Task: estimate the r²SCAN result for Sc2TiIr3 [Cmmm].
Answer: mean Bader charge (Sc) 1.62 e, mean Bader charge (Ti) 1.61 e and mean Bader charge (Ir) -1.62 e

Q: What does r2SCAN+rVV10 give for K2CrAs2 [No. 72]?
A: The magnetic moment is 0.40 μB per atom.

Q: What does r2SCAN+rVV10 give for Sr3Ce2ThP6 [C2/m]?
A: The hole mass (along a) is 0.94 m_e, the hole mass (along b) is 0.94 m_e and the hole mass (normal to the ab plane) is 1.4 m_e.

Q: What does HSE06 give for K3AcPu2O9 [No. 156]?
A: The computed least direct gap is 2.90 eV.